Computed values

Ba3HfFe2O9 (P-3m1), neutral O interstitial, 30-atom cell by LDA+U -> net spin moment of the cell 16 μB, largest spin moment on one atom 3.635 μB
Mn7Fe (Fm-3m), neutral Mn vacancy (next to 12 Mn), 32-atom cell by PBEsol (remark: doubtful) -> net spin moment of the cell 1.722 μB, largest spin moment on one atom 1.298 μB
NpSeO5, N substituting for O (site 3 of 3) in a sheet, 10% N by PBEsol -> net spin moment of the cell 1 μB, largest spin moment on one atom 0.606 μB
K2Cu3Se4O12 (No. 2), neutral point defect V_{Se} (site 1 of 2), 42-atom cell by r2SCAN+D4 -> net spin moment of the cell 6 μB, largest spin moment on one atom 0.708 μB